Simulation summary

Within r²SCAN+rVV10, host Hf-O bond close to the interface of an amorphous HfO2 film on amorphous In2O3 (2.0 Å into the amorphous HfO2 from interface 1, total charge 0, reaction: among the atoms of Hf-O + HF, a step that breaks In-O, In-O, In-O, In-O, In-O, Hf-O, Hf-O, Hf-F, Hf-O, Hf-O and Hf-F and forms In-O, In-O, In-O, In-O, Hf-O, Hf-O, Hf-F, Hf-F, Hf-O and Hf-O) (remark: one path at one site in one model; a more direct path may be much lower; may include a change elsewhere in the stack; not checked against measurements) is found to have an energy of the transition state relative to the neutral site alone and HF in the gas of 0.12 eV.